Computed values

Calculations on the (11-22) facet of ScNi5 (P6/mmm) with r2SCAN meta-GGA yield a work function of 4.25 eV.